- reaction Ru(EtCp)2* → Ru(EtCp)* + (EtCp)* on Al-terminated RuAl(100) precovered with 13.6 H per nm², 1.61 nm² surface supercell: optB88-vdW//rev-vdW-DF2 (remark: the same calculation in rev-vdW-DF2 missed its lab check on clean surfaces' barriers; DFT didn't follow the whole path) activation energy from the adsorbed reactant 1.31 eV
- elementary step Mo(CH2CHCHCH2)3* → Mo(CH2CHCHCH2)2(CH2CHCCH2)* + H* on CH2CHCHCH2-covered Mo(110) with 1.7 preadsorbed CH2CHCHCH2 per nm², 1.75 nm² surface supercell: rev-vdW-DF2 (remark: this method missed its lab check on clean surfaces' barriers) activation energy from the adsorbed reactant 0.67 eV
- amorphous In-Ga oxide (In:Ga = 1:5), O atom (bonded to 2 In and 1 Ga; to 1 In and 2 Ga without the defect; 2.80 Å from the defect) at an O vacancy holding one H (charge +1; as H on metal; the missing O was bonded to 1 In and 2 Ga; nearest metals Ga at 1.6 Å, In at 2.3 Å, Ga at 2.7 Å, Ga at 2.9 Å and Ga at 3.2 Å): r²SCAN (remark: not checked against measurements; a learned potential made the glass; includes a lasting rearrangement of the glass; without the cell's charged background, about 0.2 eV higher per unit of positive charge; with the core hole its sign may differ) O 1s binding energy shift in the initial-state approximation, relative to the O mean in the pristine film 0.23 eV, initial-state ΔBE(O 1s) vs. the same atom without the defect 0.69 eV
- amorphous Si3N4 with 4.3 NH2/nm² and 4.3 NH/nm², gain peak (mostly the antisymmetric N-H stretch of hydrogen-bonded NH2 bonded to Si) in the infrared difference spectrum (after less before, reacting groups only, field normal to the surface, 20 cm-1 line width) of the step N-H* + HfCl4 → N-HfCl3* + HCl, 1.2 nm² supercell: r2SCAN+rVV10 (remark: not checked against measurements; one small patch, and a learned potential made the glass; the product may have lower forms) IR band strength gained per cell, quoted for a single line with the same peak height 6.5 km/mol
- reaction Al(CH3)2Cl* → Al(CH3)Cl* + CH3* on Al/Ni-terminated NiAl(110) precovered with 3.0 Me-amd per nm², 1.64 nm² cell, Me-amd: N,N'-dimethylacetamidinate: harmonic transition-state theory on rev-vdW-DF2 (remark: this method missed its lab check on clean surfaces' barriers; may be too fast, as any rise to the separated fragments isn't counted) log₁₀ of the forward rate constant kf (s⁻¹) at 200 °C 2.5, log₁₀ of the forward rate constant kf (s⁻¹) at 300 °C 3.9, log₁₀ of the forward rate constant kf (s⁻¹) at 400 °C 4.8
- amorphous oxide with a metal composition of In:Ga:Zn = 2:1:3, Zn atom (bonded to 4 O at 1.91 to 2.16 Å), no defects, quench #5: LAK on r2SCAN geometries (remark: such values missed their lab check; a learned potential made the glass) QCC C_Q for Zn-67 33.8 MHz
- interstitial Si near the interface of Si4O5N2 on Si(001), 1.2 Å into the Si from interface 1, bonded to 1 N + 1 O + 1 Si at charge +2, bonded to 1 N + 3 Si at charge 0: TASK (remark: one site in one model; the same calculation in HSE06 missed its lab check) defect effective U parameter centered on charge state +1 0.15 eV
- gas-phase ligand exchange WOF4 + CH3CH(CH3)OH → WO(CH3CH(CH3)O)F3 + HF: transition-state theory with Eckart tunneling on r2SCAN-D4//ωB97X-D3(BJ) (remark: the same calculation in ωB97M-V missed its lab check on rates; overstated, as the saddle lies below the reactants) log10 of the bimolecular rate constant in cm³/(molecule·s) at 100 °C (high-pressure limit) -13.4, log10 of the bimolecular rate constant in cm³/(molecule·s) at 200 °C (high-pressure limit) -13.8, log10 of the bimolecular rate constant in cm³/(molecule·s) at 300 °C (high-pressure limit) -14.0, log10 of the bimolecular rate constant in cm³/(molecule·s) at 400 °C (high-pressure limit) -14.2
- B out-diffusion at Sc-terminated ScSi(010), axes c < a < b, 1.7 B atoms/nm², from its most stable site 2.15 to 4.3 Å deep to that up to 2.15 Å deep: rev-vdW-DF2 (remark: not checked against measurements; run without spin, though it may be magnetic; the saddle leads to a state with a displaced host atom; not the effective barrier, as the route passes a lower minimum that would trap the atom) energy of the saddle point relative to the starting site, without zero-point energy 1.15 eV
- adsorbate-free Cu(111), surface Cu atom (bonded to 9 Cu, and to Zr of the adsorbate; 0.1 Å above the adsorbate-free surface's top heavy atom) beside intact adsorbed Zr(NEtMe)4, adsorbed at a surface density of 0.67 × 10¹⁴ per cm²: r2SCAN on r2SCAN+rVV10 geometries Bader charge on Cu in the ground state -0.12 e, Cu Bader charge (core-hole state, incl. hole charge) 0.36 e
- Cu2O in Pn-3m, Mg on Cu's site next to a vacancy of O, charge -1: r²SCAN atoms-in-molecules (AIM) charge of one copper atom 3.0 Å from the defect's center 0.25 e, atoms-in-molecules (AIM) charge of one copper atom 3.1 Å from the defect's center 0.24 e, atoms-in-molecules (AIM) charge of one copper atom 3.2 Å from the defect's center 0.60 e, average partial charge from Bader analysis of 2 copper atoms 3.3 Å away from the defect center 0.59 e, atoms-in-molecules (AIM) charge of one copper atom 3.4 Å from the defect's center 0.24 e, atoms-in-molecules (AIM) charge of one oxygen atom 3.5 Å from the defect's center -1.21 e
- Pb-doped InGaZnO4 (R3m, 11.1% of Ga sites substituted, 1.4×10²¹ cm⁻³), Ga and Zn ordered into separate layers, periodic impurities in the neutral charge state, lattice vectors from r2SCAN before doping, SOC off: TASK on r2SCAN geometries (remark: not checked against measurements) calculated average majority-spin in-gap impurity band energy relative to the VBM 1.53 eV, calculated onset of the in-gap majority-spin impurity band (VBM set to zero) 1.22 eV, calculated E_top − E_VBM of the majority-spin in-gap impurity band 1.60 eV, electron occupancy of the in-gap impurity band in the majority-spin channel 100 %, Pb-projected weight of the in-gap impurity band (majority spin) 35 %, degree of localisation of the majority-spin in-gap impurity band on the atoms neighbouring Pb 50 %
- Ga2O3 with an amorphous structure, O atom (neighbours Ga at 1.86 Å (which has 4 O), Ga at 1.87 Å (4 O), Ga at 1.92 Å (4 O); 2.07 Å from the defect) at an O vacancy (charge +2; the missing O was bonded to 3 Ga; nearest metals Ga at 2.1 Å, Ga at 2.2 Å, Ga at 3.0 Å, Ga at 3.1 Å and Ga at 3.3 Å): HSE06 on r2SCAN geometries (remark: such values missed their lab check; a learned potential made the glass) C_Q(¹⁷O) 7.43 MHz, asymmetry parameter of the nuclear quadrupole interaction 0.21
- silicon carbide in P63mc, substitutional O on the Si site at the (3,1) single Shockley stacking fault on the (0001) plane, 4H, Zhdanov sequence towards the Si face, q = 0: r2SCAN (VASP) Q_Bader(O), site nearest the fault plane -0.7 e, closest oxygen–carbon contact at the position nearest the plane of the fault 1.607 angstrom, O off-site displacement (site nearest the fault plane) 0.38 angstrom, net atomic charge of O from Bader analysis, far from the fault -0.7 e, smallest oxygen–carbon separation well away from the fault 1.610 angstrom, O off-site displacement (far from the fault plane) 0.38 angstrom
- dissociation of adsorbed CH3CCH into CH3CC* and H* on Al-terminated Ni2Al3(10-11): rev-vdW-DF2 (remark: this method missed its lab check) activation energy from the adsorbed reactant 1.45 eV, ETS − E(gas-phase reactant) -1.21 eV
- the product complex of the gas-phase ligand exchange Sc(Me-amd)Cp2 + AlCl3 → ScCp2Cl + Al(Me-amd)Cl2, singlet; Me-amd: N,N'-dimethylacetamidinate: r2SCAN-D4//ωB97X-D3(BJ) (remark: not checked against measurements) ΔH_298 with respect to the isolated reactants -179.5 kJ/mol
- In-Zn-O in the amorphous phase (In:Zn at. ratio 5:1), In atom (bonded to 6 O; 2.65 Å from the defect) (the lower in shift of 2 such) at interstitial H (charge -1; as a hydroxyl; nearest metals Zn at 2.4 Å, In at 2.6 Å, In at 2.6 Å, In at 2.7 Å and In at 2.9 Å): r²SCAN (remark: not checked against measurements; a learned potential made the glass; metals trap two of the electrons, and in HSE06 such forms are almost never as stable as charge +1; includes a lasting rearrangement of the glass; without the cell's charged background, about 0.2 eV higher per unit of positive charge; with the core hole its sign may differ) In 1s binding energy shift in the initial-state approximation, relative to the In mean in the pristine film -0.42 eV, initial-state ΔBE(In 1s) vs. the same atom without the defect -0.21 eV
- adsorbate-free W(110), band of the C-C stretch of CH2 bonded to C and Ru (mixed with the C-C stretch of CH3 bonded to C; one mode per cell) at the reacting site after the step Ru(dmbd)(CO)3 → Ru(dmbd)(CO)2* + CO* (dmbd = 2,3-dimethylbutadiene), 1.1 nm² supercell: rev-vdW-DF2 (remark: such values missed their lab check in r2SCAN+rVV10; the product may have lower forms) ω_harm 1269 cm⁻¹
- reaction SiF* → F* + Si* on Si-terminated tetragonal WSi2(112) precovered with 12.1 O per nm², 1.24 nm² surface supercell: rev-vdW-DF2 (remark: not checked against measurements; the surface itself rearranges; the layer rearranges into a higher form than its reference, and a lower one may exist; an adsorbed state may be short-lived; may include a further rebuilding of the surface) energy of reaction with all species adsorbed separately -0.66 eV
- the gas-phase addition MoO2Br2 + HCOOH → MoO(HCOO)(OH)Br2: ωB97M-V//ωB97X-D3(BJ) (remark: not checked against measurements) enthalpy of reaction at 298 K 2.2 kJ/mol, ΔrG(100 °C, 1 bar) 67.7 kJ/mol, ΔrG(200 °C, 1 bar) 85.0 kJ/mol, ΔrG(300 °C, 1 bar) 102.1 kJ/mol, ΔrG(400 °C, 1 bar) 118.8 kJ/mol
- silicon-rich amorphous SiN:H containing 13 at.% hydrogen (modeled as Si52N56H16), reaction Si-Si + NH3 → Si-NH2 + H-Si of one molecule with one Si-Si bond, single site chosen for a low-energy TS: bond length 2.6 Å, Si under attack bound to 2 N and 2 Si, departing Si bound to 1 N and 3 Si with angles of 109°, 112° and 126° to that bond: rev-vdW-DF2 on r2SCAN+rVV10 geometries (remark: not checked against measurements; the glass is a bond-switching model) energy of the unreacted molecule adjacent to the bond vs. the isolated molecule and guest-free glass -0.53 eV
- gas-phase abstraction Pt(CH3)2(cod) + Br → Pt(cyclo[CH2CH2CHCHCH2CHCHCH])(CH3)2 + HBr, cod: 1,5-cyclooctadiene: ωB97X-D3(BJ) Hirshfeld stockholder charge on the first product's platinum atom 0.35 e, new Br–H bond length in the second product 1.42 angstrom, Mayer bond index for the Br-H bond formed in the second product 0.99, Hirshfeld (stockholder) charge on the second product's Br atom -0.10 e
- reaction Al(CH3CH(CH2)CH3)I* → AlI* + CH3CH(CH2)CH3* on Al/Cu-terminated η2-CuAl(001) (axes b < c < a): optB88-vdW//rev-vdW-DF2 (remark: this method puts whole depositions too far uphill) energy of reaction with all species adsorbed separately -0.19 eV
- reaction CoCp2* → Co(cyclo[CCHCHCHCH])(Cp)* + H* on Co/Si-terminated CoSi(100) precovered with 2.6 N(CH3)2 per nm², 1.56 nm² surface supercell: rev-vdW-DF2 (remark: this method missed its lab check on clean surfaces' barriers) activation energy from the adsorbed reactant 0.33 eV, ETS(covered) − ETS(clean), both relative to the gas phase 0.53 eV